Simulation summary

When rhombohedral TiSc₂CaO₆ (R3) is calculated with r²SCAN shifted to the HSE06 gap, the direct absorption onset at α = 1 μm⁻¹ is 5.24 eV, the computed absorption edge offset above E_g is 0.04 eV, the direct absorption onset at α = 10 μm⁻¹ is 5.30 eV, the absorption coefficient at 589 nm from direct transitions is 0.00 per μm and the ideal solar conversion efficiency of a 0.5 micron thick PV cell without phonon-assisted absorption is 0.0 %.
We ran r²SCAN+U on LiCoRuF6 (P-31c) and found that its electric field gradient (EFG) V_zz at lithium nuclei is -0.055 ×10²¹ V/m², its Li quadrupolar asymmetry parameter η_Q is 0.00, its Li quadrupolar coupling magnitude is 0.053 MHz, its maximum lithium nuclear quadrupole resonance (NQR) frequency is 0.027 MHz, its electric field gradient (EFG) V_zz at cobalt nuclei is 9.95 ×10²¹ V/m² and its Co quadrupolar asymmetry parameter η_Q is 0.00.
We ran r²SCAN on tetragonal Zn₃CuNi₂ (P4/mmm) (remark: metallic, and in good metals electrons carry most of the heat) and found that its bulk/shear modulus ratio is 3.01, its speed of longitudinal sound waves is 5.05 km/s, its transverse sound velocity is 2.42 km/s, its mean sound speed is 2.73 km/s, its Θ_D is 356 K and its minimum lattice thermal conductivity κ_min is 1.1 W/mK.
When orthorhombic Bi₂₄O₄₁As₂ (P222) is calculated with r²SCAN, the 6s orbital population per Bi atom (occupied states) is 1.7, the occupied Bi 6s band center relative to the valence band maximum is -8.86 eV, the 6p orbital population per Bi atom (occupied states) is 1.4, the occupied Bi 6p band center relative to the valence band maximum is -4.05 eV, the 4s orbital population per As atom (occupied states) is 0.5 and the occupied As 4s band center relative to the valence band maximum is -8.97 eV.